First-principles data

Formula	System	Functional	Remark	Result
amorphous InGaZnO4	O atom (of a hydroxyl; neighbours Ga at 1.89 Å (which has 4 O), Ga at 1.89 Å (4 O); H at 1.005 Å; 1.0 Å from the defect) at interstitial H (charge +1; as a hydroxyl; nearest metals Ga at 2.4 Å, Zn at 2.6 Å, Ga at 2.6 Å, Ga at 3.1 Å and Zn at 3.1 Å), 1 eV broadening, energy scale calibrated to ZnO's measured peak	LAK with a full core hole on r2SCAN geometries	not checked against measurements; a learned potential made the glass	peak cross-section of the O K-edge absorption (1st of 3 peaks) 1.26 Mb; peak cross-section of the O K-edge absorption (2nd of 3 peaks) 1.42 Mb; peak cross-section of the O K-edge absorption (3rd of 3 peaks) 0.37 Mb
amorphous phase of In-Ga-Zn-O with 1:1:4 cation stoichiometry	O atom (neighbours Zn at 1.95 Å (which has 4 O), In at 2.04 Å (5 O), In at 2.10 Å (6 O)), defect-free, melt-quenched sample 2, broadened by 1 eV, energy scale aligned to the experimental peak of ZnO	r2SCAN with a full core hole	not checked against measurements; a learned potential made the glass	peak cross-section of the O K-edge absorption (1st of 4 peaks) 0.82 Mb; peak cross-section of the O K-edge absorption (2nd of 4 peaks) 0.73 Mb; peak cross-section of the O K-edge absorption (3rd of 4 peaks) 0.58 Mb; peak cross-section of the O K-edge absorption (4th of 4 peaks) 0.68 Mb